DFT results

r²SCAN+D3(BJ)-ATM predicts that Sn substituting for Ga (9-fold site) in CaAg6Ga4 (P-6m2) (1 in 12) has an energy of substitution of 0.40 eV.